At the PBEsol level, L12 Ni3Pd (Pm-3m) shows a bulk elastic modulus of 215 GPa.
At the PBE level, Sr2TiRuO6 (I4/m) (remark: doubtful) shows a spin polarisation of the electronic states near the Fermi level of -53.78 %.